With r2SCAN+U, we obtain for LiMnBO3 (space group Cc) a calculated least direct gap of 3.63 eV.
Calculations on intermetallic MnNiBeGa (space group F4̄3m) with r²SCAN yield a volume of 11.6 Å³/atom.
Calculations on MnFe4CoSi4 (space group Cm) with GGA-PBE yield a formation energy of -0.44 eV/atom.
Calculations on SrCm₂O₄ (space group Cmcm) with r²SCAN yield a volume of 16.1 Å³/atom.
With r²SCAN, we obtain for Ba₃SiO₂ (space group Pm) an electronic permittivity by r2SCAN of 9.88.
Calculations on CsSb(PO₄)₂ (space group P3̄) with r2SCAN+rVV10 yield a bulk modulus of 36 GPa.
With HSE, we obtain for Li7O2N (space group R3m) a calculated band gap of 3.27 eV.
With r2SCAN+U+rVV10, we obtain for Cs₂AgCrCl₆ (cesium silver chromium chloride) (space group P3̄m1) a largest atomic moment of 2.77 μB, a magnetisation of 0.00 T and a lead of parallel spins over the best other order of -1 meV per magnetic atom.
Calculations on BiFeO₃ (bismuth iron oxide) (space group Pnma) with r2SCAN+U yield a largest atomic moment of 3.82 μB, a magnetisation of 0.00 T and a lead of parallel spins over the best other order of -131.5 meV per magnetic atom. Experimentally, BiFeO3 (R3c) has a saturation magnetisation of 0.0146 T (nanostructure, 300 K, weak ferromagnetism, nanocrystalline film, from hysteresis loop). Experimentally, BiFeO3 (perovskite, R3c) has an ordered moment of 3.7 μB (for Fe, neutron diffraction).
With r²SCAN, we obtain for half-Heusler ScPdSb (space group F-43m) a volume of 21.3 Å³/atom.
With an optimally tuned hybrid (PBE-based), we obtain for Hg₂AuTe₂F (space group P2₁) a tuned share of exact exchange at short range of 29.4 % and a spread of the Wannier function that it's tuned on of 4.21 Å².
Calculations on OsOCl₃ (space group P4₂/mnm) with r2SCAN+rVV10 yield a largest atomic moment of 0.82 μB, a magnetisation of 0.00 T and a lead of parallel spins over the best other order of -74 meV per magnetic atom.
With r2SCAN+rVV10, we obtain for α-PdCl₂ a calculated least direct gap of 1.44 eV.
With r²SCAN, we obtain for WO3 (space group Pnma) a formation energy of -2.23 eV/atom. When WO3 (yellow, P21/c) is measured, the formation enthalpy is -840 kJ/mol (298 K).
With GGA-PBE, we obtain for ZrS2Cl2 (space group C2/m) a net magnetic moment of 0.00 μB/atom.
With r2SCAN0, we obtain for RbCaF₃ (rubidium calcium fluoride) (space group Pm3̄m) a calculated least direct gap of 10.12 eV, a density of 3.47 g/cm³ and an energy above competing phases of -7 meV/atom. Experiment gives it a band gap of 10.8 eV (perovskite, impurity luminescence excitation spectrum) and a density of 3.429 g/cm³ (cubic perovskite, 298 K, X-ray density).